Simulation summary

According to SevenNet-l3i5 (machine-learned potential), La2Fe2Al2C in C2/m (-0.8% biaxial strain in the (001) plane) has a lowest optical-branch frequency at the BZ center (negative for an imaginary mode) of 94.23 cm^-1.
According to r²SCAN+rVV10, AgHg$_{2}$GaSe$_{3}$S in Cm has a calculated band gap of 0.24 eV.